Computed values

MgCdHgS₃ [Cm, No. 8], neutral mercury vacancy (site 2 of 2), 24-atom supercell, elemental reference states
functional: r2SCAN
ΔEf: 3.31 eV

BaPd₂P [I4₁/amd, No. 141], neutral carbon interstitial, 32-atom supercell, elemental reference states
functional: rMS-RPBEl
remark: doubtful: it includes the strain energy of another functional's geometry
ΔEf: 2.16 eV

kaliochalcite (KH₃Cu₂S₂O₁₀), neutral copper vacancy, 36-atom supercell, elemental reference states
functional: r2SCAN
remark: doubtful
ΔEf: 3.30 eV

Ti₅Ru₂C₃ [R3̄m, No. 166], neutral boron interstitial, 40-atom supercell, elemental reference states
functional: r2SCAN
ΔEf: -0.40 eV

GaAl₅As₃Sb₃ [Cm, No. 8], neutral antimony vacancy (site 3 of 3), 24-atom supercell, elemental reference states
functional: SCAN+rVV10
remark: doubtful: it includes the strain energy of another functional's geometry
ΔEf: 3.50 eV

ZrTi₄VN₆ [P1, No. 1], neutral vanadium-on-titanium antisite (site 2 of 4), 36-atom supercell, elemental reference states
functional: vdW-DF-cx
remark: doubtful: it includes the strain energy of another functional's geometry
ΔEf: 1.63 eV

Rh₃Ge₂ [P3̄m1, No. 164], neutral rhodium vacancy (12-fold site), Ge-rich environment, 30 atoms per supercell
functional: r2SCAN+SOC
remark: doubtful: it includes the strain energy of another functional's geometry
ΔEf: 0.64 eV

Pd₂ZnIn [Fm3̄m, No. 225], neutral zinc vacancy, 32-atom supercell, elemental reference states
functional: PBEsol
ΔEf: 1.41 eV

K₂AgVS₄ [C2/c, No. 15], neutral potassium-on-silver antisite, 32-atom supercell, elemental reference states
functional: r2SCAN+SOC
remark: doubtful: it includes the strain energy of another functional's geometry
ΔEf: -1.30 eV

Ag₂Cu₃Al₂ [R3m, No. 160], neutral aluminum vacancy (next to 6 Al and 6 Cu), 28-atom supercell, elemental reference states
functional: r2SCAN+D3(BJ)
ΔEf: 1.48 eV

Y₃Zn₉Al₂ [C2/m, No. 12], neutral yttrium vacancy (17-fold site), 28-atom supercell, elemental reference states
functional: WC
remark: doubtful: it includes the strain energy of another functional's geometry
ΔEf: 4.10 eV

CaNiCuSi₂ [I4̄m2, No. 119], neutral copper vacancy, 25-atom supercell, elemental reference states
functional: HSE06
remark: doubtful: it includes the strain energy of another functional's geometry
ΔEf: 1.08 eV

discandium trisulfide [R3̄, No. 148], neutral scandium vacancy (site 1 of 3), S-rich environment, 30 atoms per supercell
functional: r2SCAN
remark: doubtful: a missing or small moment may come from starting with too little spin, or none
ΔEf: 3.73 eV

Bi2AsSe [R-3m], neutral Bi vacancy, 28-atom cell, from the pure elements
functional: SevenNet-0 (machine-learned potential)
remark: doubtful: it relaxed to a cell whose proportions differ from the given one's by over 8%
ΔEf: -0.65 eV

Ti₃Al₃Si₂C₄ [P3̄m1, No. 164], neutral titanium-on-aluminum antisite (6-fold site), 48-atom supercell, elemental reference states
functional: PBEsol
ΔEf: -2.67 eV

LaAg₃In₂ [P6₃/mmc, No. 194], neutral lanthanum-on-indium antisite, 36-atom supercell, elemental reference states
functional: SevenNet-l3i5 (machine-learned potential)
ΔEf: 0.13 eV